(2×2) adatom and rest-atom reconstruction of bare Si(111), surface Si atom (bonded to 3 Si, and to S of the adsorbate; 0.2 Å above the adsorbate-free surface's top heavy atom) beside reacted EtSH (split into C2H5S (on Si) and H (on Si)), adsorbate coverage of 0.65 per nm² by PBEsol ΔSCF on r2SCAN+rVV10 geometries (remark: its lab check passed, but had no case like this; the real surface's full reconstruction is left out; other products may be lower) → core-level Si 2p3/2 binding energy (from the vacuum level of the adsorbate-free surface, calibrated to one measured line) 104.81 eV, core-level Si 2p3/2 binding-energy shift (relative to the substrate's own line) 0.58 eV
Si-terminated bare CoSi2(111) surface (outermost trilayer Si-Co-Si), surface Si atom (bonded to 3 Co and 2 Si, and to Si of the adsorbate; level with the adsorbate-free surface's top heavy atom) beside reacted SiBr4 (split into Br2Si (on Co and Si) and 2 × Br (on Co and Si)), adsorbate coverage of 0.91 per nm² by r2SCAN ΔSCF on r2SCAN+rVV10 geometries (remark: its lab check passed, but had no case like this; other products may be lower) → core-level Si 2p3/2 binding energy (from the Fermi level, calibrated to one measured line) 98.83 eV, core-level Si 2p3/2 binding-energy shift (relative to the substrate's own line) -0.56 eV, initial-state part of the Si 2p3/2 shift (relative to the substrate's own line) -0.43 eV, final-state (screening) part of the Si 2p3/2 shift (relative to the substrate's own line) -0.13 eV
adsorbate-free Cu (111) facet, Si atom (in SiH; bonded to H, and to 4 Cu of the surface) of the adsorbed product of the step SiH2* → SiH* + H* (earlier: SiH4 dissociates at its bond to H, then the fragment gives H to the face), adsorbate coverage of 1.14 per nm² by PBEsol ΔSCF on r2SCAN+rVV10 geometries (remark: its lab check passed, but had no case like this; the product may have lower forms) → core-level Si 2p3/2 binding energy (from the Fermi level, calibrated to one measured line) 99.11 eV
clean (001) face of TiSi2 in the C54 structure, surface Si atom (bonded to 2 Si and 4 Ti, and to Ti of the adsorbate; 0.1 Å below the adsorbate-free surface's top heavy atom) beside reacted Ti(NEtMe)4 (split into C9H24N3Ti (on Si and Ti) and C3H8N (on Ti)), adsorbate coverage of 0.64 per nm² by RPBE ΔSCF on r2SCAN+rVV10 geometries (remark: its lab check passed, but had no case like this; the thin slab distorts; the surface is metastable, as it has a lower form; other products may be lower) → core-level Si 2p3/2 binding energy (from the Fermi level, calibrated to one measured line) 99.04 eV, core-level Si 2p3/2 binding-energy shift (relative to the substrate's own line) -0.03 eV
beta-Si3N4 (0001) (clean surface), surface Si atom (bonded to 3 N, and to Cl of the adsorbate; 0.3 Å below the adsorbate-free surface's top heavy atom; Si-N 1.61 to 1.75 Å, Si-adsorbate Cl 2.24 Å; one of 2 alike) beside intact adsorbed TaCl5, adsorbate coverage of 0.67 per nm² by HSE06 ΔSCF on r2SCAN+rVV10 geometries (remark: its lab check passed, but had no case like this; the surface is metastable, as it has a lower form; partly dissociated, with a bond stretched by over 18%) → core-level Si 2p3/2 binding energy (from the vacuum level of the adsorbate-free surface, calibrated to one measured line) 107.08 eV, core-level Si 2p3/2 binding-energy shift (relative to the substrate's own line) 0.27 eV
bare TiO2 rutile (110) surface, Si atom (in SiH3; bonded to 3 H, and to O of the surface) of the adsorbed product of the step SiH3(NiPr2) → SiH3* + NiPr2*, adsorbate coverage of 0.87 per nm² by r2SCAN ΔSCF on r2SCAN+rVV10 geometries (remark: its lab check passed, but had no case like this; the product may have lower forms) → core-level Si 2p3/2 binding energy (from the vacuum level of the adsorbate-free surface, calibrated to one measured line) 107.10 eV
bare Si0.5Ge0.5(100) in the p(2×2) buckled-dimer reconstruction, surface Si atom (bonded to 2 Si and Ge, and to N of the adsorbate; 0.7 Å below the adsorbate-free surface's top heavy atom) beside intact adsorbed NH3, adsorbate coverage of 0.82 per nm² by HSE06 ΔSCF on r2SCAN+rVV10 geometries (remark: one random arrangement of the alloy) → core-level Si 2p3/2 binding energy (from the vacuum level of the adsorbate-free surface, calibrated to one measured line) 104.95 eV, core-level Si 2p3/2 binding-energy shift (relative to the substrate's own line) 0.72 eV
pristine NiSi(010) in the Pnma setting with b as the smallest lattice parameter, surface Si atom (bonded to 4 Ni and Si, and to N of the adsorbate; level with the adsorbate-free surface's top heavy atom) beside intact adsorbed tBuNH2, adsorbate coverage of 0.89 per nm² by PBEsol ΔSCF on r2SCAN+rVV10 geometries (remark: its lab check passed, but had no case like this; the thin slab distorts; the surface is metastable, as it has a lower form) → core-level Si 2p3/2 binding energy (from the Fermi level, calibrated to one measured line) 100.01 eV, core-level Si 2p3/2 binding-energy shift (relative to the substrate's own line) 0.24 eV